Simulation summary

Within the study of a defect (r2SCAN, against HSE06's band edges), Sc on Si's site in Ga3SiCN3 (Pm) is found to have a defect formation energy at mid-gap under the most favorable growth conditions of 3.18 eV.
Within HSE, CoCl2O8 (R-3, No. 148) is found to have a calculated smallest direct band-gap energy E_g,dir of 4.99 eV.